We ran PBE on DyFe4Zn2Si4 (I-42m) and found that its unit-cell parameter a is 6.434 Å and its cell length c is 7.891 Å.
When cesium thallium bromide (CsTlBr3) (No. 221) (-1.5% [110] uniaxial strain) is calculated with PBE, the cell volume per atom is 40.4 Å^3/atom.